Calculated properties

Crystal & System & Method & Remark & Result \\
\hline
amorphous ternary oxide containing indium and zinc in a mole ratio of 1 to 1 & O atom (bonded to 1 In and 3 Zn at 1.92 to 2.16 Å), defect-free, quenched sample 6 & r2SCAN with semicore states & such values missed their lab check; a learned potential made the glass & ¹⁷O QCC (C_Q) -1.86 MHz \\
hydroxylated ($\bar{1}$11) surface of monoclinic HfO$_2$ with 2.3 terminal and 2.3 bridging OH groups per nm² & O atom (in C8H19HfO3; bonded to H and Hf, and to Hf of the surface) of the adsorbed product of the step O-Hf(OtBu)3* + H2O → O-Hf(OH)(OtBu)2* + tBuOH (earlier: Hf(OtBu)4 binds at O-H and loses OtBu as tBuOH), coverage 0.76 per nm² & r2SCAN ΔSCF on r2SCAN+rVV10 geometries & not checked against measurements; the product may have lower forms & E$_B$(O 1s) − E$_B$(O 1s of O bonded to 2 H in gas-phase H$_2$O) -2.53 eV; initial-state component of the O 1s binding energy shift with respect to O coordinated by 2 H atoms in gaseous H$_2$O 0.65 eV; O 1s BE shift due to final-state effects, referenced to O with 2 bonded H neighbors in H$_2$O vapor -3.18 eV \\
cobalt cluster (n = 2) on a monolayer MoTe$_2$ support & lowest form found, unreacted with the surface & rev-vdW-DF2 & the same calculation in r2SCAN+rVV10 missed its lab check; an atom lies within the surface; includes the cost of raising sunken adatoms to the surface; a much lower form may have been missed; rests on an intact structure that is metastable against reacting with the surface; a cluster changed between flat and heaped in this method; the flat form isn't level & binding energy per atom relative to isolated adatoms (positive = bound) -0.47 eV; E_(N−1) + E$_1$ − E$_N$ (adsorbed clusters and isolated adatom) -0.94 eV \\
the reaction SiFI3* → SiI3* + F* on Ni/Si-terminated NiSi(010) (axes b < a < c) & - & harmonic transition-state theory on r2SCAN+rVV10//rev-vdW-DF2 & the same calculation in rev-vdW-DF2 missed its lab check on barriers; an adsorbate has partly split; it probably has a faster way to split; only an estimate, as no saddle converged; a reactant or product has no intact minimum & 300 °C reverse rate constant per site at unit coverages, log10(k/s⁻¹) -0.8 \\